First-principles data

- TaBiO4 (I41/amd, No. 141): SevenNet-0 (machine-learned potential) E_f -2.16 eV atom⁻¹
- LaCuOSe (P4/nmm), (100) surface, 8.0 Å film: LDA (remark: doubtful: it includes the strain energy of another functional's geometry) surface energy per unit area 0.87 J m-2